Al2O3 on cation-terminated In0.5Ga0.5As(001), In atom (bonded to 2 O at 2.14 to 2.21 Å and 2 As at 2.57 to 2.61 Å; 3.1 Å from the defect's centre; 0.6 Å into the In0.5Ga0.5As from the interface) at an O vacancy (charge 0; at the interface) in a stack / HSE06 ΔSCF (remark: atoms' shifts narrowly missed their lab check; one small model of the interface; the alloy is an ordered stand-in; includes a wider rearrangement of the stack; its carriers may lie in a trap of the stack's own; atoms move off their sites) / In 3d binding energy minus its average over interior sites of the In<sub>0.5</sub>Ga<sub>0.5</sub>As without the defect 0.54 eV
a-HfO<sub>2</sub>-coated a-InGa<sub>3</sub>Zn<sub>2</sub>O<sub>8</sub>, In atom (bonded to 6 O at 2.01 to 2.42 Å; 2.7 Å from the defect's centre; 2.6 Å into the amorphous InGa3Zn2O8 from the interface) at an O vacancy with added N (charge +5; 0.3 Å into the amorphous InGa3Zn2O8 from the interface) in a stack / PBEsol ΔSCF on HSE06 geometries (remark: atoms' shifts narrowly missed their lab check; one small model of the interface; includes a wider rearrangement of the stack; atoms move off their sites) / In 3d BE shift (reference: mean peak position inside the amorphous InGa<sub>3</sub>Zn<sub>2</sub>O<sub>8</sub>, defect absent) 0.83 eV / initial-state component of the In 3d binding-energy shift, referenced to the average peak position inside the pristine a-InGa<sub>3</sub>Zn<sub>2</sub>O<sub>8</sub> 0.86 eV / final-state contribution to the In 3d core-level shift relative to the mean line inside defect-free amorphous InGa<sub>3</sub>Zn<sub>2</sub>O<sub>8</sub> -0.03 eV
a-HfO<sub>2</sub>-coated a-In<sub>3</sub>GaZn<sub>2</sub>O<sub>8</sub>, In atom (bonded to 5 O at 2.11 to 2.25 Å; 2.4 Å from the defect's centre; 0.1 Å into the amorphous In3GaZn2O8 from the interface) at an O vacancy (charge +2; 0.7 Å into the amorphous In3GaZn2O8 from the interface) in a stack / PBEsol ΔSCF on HSE06 geometries (remark: atoms' shifts narrowly missed their lab check; one small model of the interface; not converged with the cell's size) / In 3d BE shift (reference: mean peak position inside the amorphous In<sub>3</sub>GaZn<sub>2</sub>O<sub>8</sub>, defect absent) 0.93 eV / initial-state component of the In 3d binding-energy shift, referenced to the average peak position inside the pristine a-In<sub>3</sub>GaZn<sub>2</sub>O<sub>8</sub> 1.01 eV
amorphous InGaO_x (In/Ga = 1/2), In atom (neighbours O at 2.07, 2.13, 2.13, 2.14 and 2.27 Å; nearest metal Ga at 3.04 Å), no defects, quench #7 / HSE06 ΔSCF on r²SCAN geometries (remark: not checked against measurements; a learned potential made the glass) / In 3d XPS binding energy shift vs. the mean over In atoms in the defect-free film -0.12 eV
amorphous 1:4:1 indium-gallium-zinc oxide, In atom (neighbours O at 2.12, 2.13, 2.16 and 2.27 Å; H at 1.77 Å; nearest metal Ga at 3.17 Å; 1.77 Å from the defect) at an O vacancy holding two H (charge 0; as two H on metals; the missing O was bonded to 1 In, 1 Ga and 1 Zn; nearest metals Ga at 1.7 Å, Zn at 2.1 Å, In at 2.3 Å, Ga at 3.3 Å and Ga at 3.7 Å) / r²SCAN ΔSCF (remark: not checked against measurements; a learned potential made the glass) / In 3d XPS binding energy shift vs. the mean over In atoms in the defect-free film 0.03 eV
amorphous 4:1:1 indium-gallium-zinc oxide, In atom (neighbours O at 2.07, 2.13, 2.17, 2.18, 2.33 and 2.45 Å; nearest metal Ga at 3.00 Å; 3.94 Å from the defect) at interstitial H (charge +1; as a hydroxyl; nearest metals Ga at 2.3 Å, Ga at 2.6 Å, In at 2.7 Å, Zn at 3.2 Å and In at 3.2 Å) / HSE06 ΔSCF on r²SCAN geometries (remark: not checked against measurements; a learned potential made the glass; without the cell's charged background, about 0.2 eV higher per unit of positive charge) / In 3d XPS binding energy shift vs. the mean over In atoms in the defect-free film 0.27 eV
amorphous In-Zn oxide (In:Zn = 1:1), In atom (with a share of the trapped electrons; neighbours O at 2.12, 2.19 and 2.29 Å; nearest metal Zn at 2.90 Å; 3.8 Å from the defect) at interstitial H (charge -1; as a hydroxyl; nearest metals Zn at 2.3 Å, Zn at 2.5 Å, In at 2.8 Å, Zn at 3.3 Å and In at 3.3 Å) / LAK ΔSCF on r²SCAN geometries (remark: not checked against measurements; a learned potential made the glass; it may ionize in a larger cell; metals trap two of the electrons, and in HSE06 such forms are almost never as stable as charge +1; without the cell's charged background, about 0.2 eV higher per unit of positive charge) / In 3d XPS binding energy shift vs. the mean over In atoms in the defect-free film -1.03 eV
amorphous In-Zn oxide (In:Zn = 2:1), In atom (neighbours O at 2.17, 2.18, 2.20, 2.24 and 2.27 Å; H at 1.84 Å; nearest metal In at 3.22 Å; 1.84 Å from the defect) at interstitial H (charge -1; as H on metal; nearest metals In at 1.8 Å, In at 2.0 Å, Zn at 2.9 Å, Zn at 3.1 Å and In at 3.4 Å) / HSE06 ΔSCF on r²SCAN geometries (remark: not checked against measurements; a learned potential made the glass; usually not the lowest form at this charge; without the cell's charged background, about 0.2 eV higher per unit of positive charge) / In 3d XPS binding energy shift vs. the mean over In atoms in the defect-free film -0.29 eV
amorphous 3:2:1 indium-gallium-zinc oxide, In atom (with a share of the trapped electrons; neighbours O at 2.10, 2.16, 2.25 and 2.35 Å; nearest metal In at 2.94 Å; 1.9 Å from the defect) at an O vacancy with one H 2.4 Å away (charge -1; as H on metal; the missing O was bonded to 1 In, 1 Ga and 2 Zn; the metals nearest to the vacant site are In at 1.7 Å, In at 1.9 Å, Ga at 2.5 Å, In at 2.5 Å and In at 3.4 Å) / r²SCAN ΔSCF (remark: not checked against measurements; a learned potential made the glass; it may ionize in a larger cell; metals trap two of the electrons, and in HSE06 such forms are almost never as stable as charge +1; without the cell's charged background, about 0.2 eV higher per unit of positive charge) / In 3d XPS binding energy shift vs. the mean over In atoms in the defect-free film -0.70 eV
amorphous 10:1:1 indium-gallium-zinc oxide, nearest metal to an H on metal at an O vacancy holding one H (charge -1; with two electrons trapped on metals) / LAK ΔSCF on r²SCAN geometries (remark: not checked against measurements; a learned potential made the glass; without the cell's charged background, about 0.2 eV higher per unit of positive charge; most sites may ionize in a larger cell; some sites aren't minima in HSE06; some sites include a lasting rearrangement of the glass; most sites are probably less stable than at charge +1) / avg. ΔBE(In 3d) (17 In sites, vs. mean In BE of the defect-free film) 0.01 eV / In 3d XPS binding-energy shift from the element's average in the defect-free film (lowest of 17 sites occupied by In) -0.40 eV / In 3d BE shift vs. the defect-free film's In mean (highest of 17 sites occupied by In) 0.38 eV / ΔE<sub>B</sub>(In 3d) averaged over the 11 sites with a first coordination shell of 4 O and 1 H, measured from the mean In value in the film without defects 0.08 eV / ΔE<sub>B</sub>(In 3d) averaged over the 6 sites with a first coordination shell of 5 O and 1 H, measured from the mean In value in the film without defects -0.10 eV
amorphous In<sub>2</sub>O<sub>3</sub>, In atom (with a share of the trapped electrons; neighbours O at 2.14, 2.17, 2.19, 2.21 and 2.32 Å; nearest metal In at 3.00 Å; 2.94 Å from the defect) at interstitial H (charge -1; as a hydroxyl; nearest metals In at 2.3 Å, In at 2.6 Å, In at 2.7 Å, In at 2.9 Å and In at 3.0 Å) / LAK ΔSCF on r²SCAN geometries (remark: not checked against measurements; a learned potential made the glass; metals trap two of the electrons, and in HSE06 such forms are almost never as stable as charge +1; includes a lasting rearrangement of the glass; without the cell's charged background, about 0.2 eV higher per unit of positive charge) / In 3d XPS binding energy shift vs. the mean over In atoms in the defect-free film 0.02 eV
amorphous In-Ga-Zn oxide (In:Ga:Zn = 1:2:1), In atom (with a share of the trapped electrons; neighbours O at 2.14, 2.22, 2.27, 2.42 and 2.45 Å; nearest metal Zn at 3.02 Å; 3.4 Å from the defect) at an O vacancy holding one H (charge -1; as H on metal; the missing O was bonded to 2 In, 1 Ga and 1 Zn; nearest metals Zn at 1.9 Å, In at 2.3 Å, In at 2.3 Å, Ga at 2.5 Å and In at 3.4 Å) / r²SCAN ΔSCF (remark: not checked against measurements; a learned potential made the glass; it may ionize in a larger cell; metals trap two of the electrons, and in HSE06 such forms are almost never as stable as charge +1; without the cell's charged background, about 0.2 eV higher per unit of positive charge) / In 3d XPS binding energy shift vs. the mean over In atoms in the defect-free film -0.88 eV
amorphous In-Zn oxide (In:Zn = 1:2), In atom (with a share of the trapped electrons; neighbours O at 2.14, 2.22, 2.24 and 2.46 Å; nearest metal Zn at 2.69 Å; 2.37 Å from the defect) at an O vacancy (charge 0; the missing O was bonded to 1 In and 3 Zn; nearest metals Zn at 1.7 Å, In at 2.4 Å, Zn at 2.4 Å, Zn at 2.7 Å and Zn at 3.0 Å) / r²SCAN ΔSCF (remark: not checked against measurements; a learned potential made the glass) / In 3d XPS binding energy shift vs. the mean over In atoms in the defect-free film 0.08 eV
a-SiO<sub>2</sub>-coated a-InGaZnO<sub>4</sub>, In atom (bonded to 6 O at 2.03 to 2.27 Å; bonded to the added O; 4.6 Å into the amorphous InGaZnO4 from the interface) at interstitial O (charge -2; 3.6 Å into the amorphous InGaZnO4 from the interface) in a stack / PBEsol ΔSCF on HSE06 geometries (remark: atoms' shifts narrowly missed their lab check; one small model of the interface; includes a wider rearrangement of the stack) / In 3d BE shift (reference: mean peak position inside the amorphous InGaZnO<sub>4</sub>, defect absent) -0.92 eV / initial-state component of the In 3d binding-energy shift, referenced to the average peak position inside the pristine a-InGaZnO<sub>4</sub> -0.95 eV / final-state contribution to the In 3d core-level shift relative to the mean line inside defect-free amorphous InGaZnO<sub>4</sub> 0.03 eV
amorphous 2:1:3 indium-gallium-zinc oxide, In atom (neighbours O at 2.13, 2.19, 2.19, 2.22 and 2.23 Å; H at 1.97 Å; nearest metal Zn at 2.96 Å; 1.97 Å from the defect) at an O vacancy holding one H (charge +1; as H on metal; the missing O was bonded to 4 In; nearest metals In at 2.1 Å, In at 2.2 Å, In at 2.4 Å, In at 2.7 Å and Zn at 3.0 Å) / HSE06 ΔSCF on r²SCAN geometries (remark: not checked against measurements; a learned potential made the glass; without the cell's charged background, about 0.2 eV higher per unit of positive charge) / In 3d XPS binding energy shift vs. the mean over In atoms in the defect-free film -0.25 eV
amorphous 5:1:6 indium-gallium-zinc oxide, In atom (with a share of the trapped electrons; neighbours O at 2.20, 2.20, 2.21 and 2.60 Å; nearest metal In at 3.06 Å; 1.67 Å from the defect) at an O vacancy (charge 0; the missing O was bonded to 2 In and 2 Zn; nearest metals In at 1.7 Å, Zn at 1.7 Å, In at 2.4 Å, Zn at 2.7 Å and Zn at 3.1 Å) / r²SCAN ΔSCF (remark: not checked against measurements; a learned potential made the glass) / In 3d XPS binding energy shift vs. the mean over In atoms in the defect-free film -0.39 eV